DFT results

Calculations on RuFeCTe [Pmn2_1, #31] with revPBE (remark: doubtful: it includes the strain energy of another functional's geometry) yield an energy of formation of 0.50 eV per atom.

With DFT-r2SCAN, we obtain for Ta5C3 [P63/mcm] an energy of formation of 0.06 eV per atom.